Computed values

Formula & Space group & Functional & Total magnetic moment per atom [μB per atom] \\
\hline
RhPt3Cu2 & P4/mmm & r²SCAN & 0.28 \\
Sc$_{5}$Sb (scandium antimonide) & P-62m & r²SCAN & 0.17 \\
FrV$_{5}$Te$_{8}$ (francium vanadium telluride) & C2/m & r2SCAN+rVV10 & 0.72 \\
intermetallic Ni$_{2}$Pd$_{6}$Cu & Fmmm & r²SCAN & 0.41 \\
intermetallic TiNb$_{5}$Sn$_{2}$ & P-4m2 & r²SCAN & 0.00 \\
intermetallic V$_{4}$Ru$_{5}$Zn & P4/mmm & r²SCAN & 0.15 \\
AgV$_{2}$F$_{12}$ (silver vanadium fluoride) & P-1 & r2SCAN+rVV10 & 0.07 \\
Cu$_{2}$O$_{7}$PV & Cm & r2SCAN+U & 0.00 \\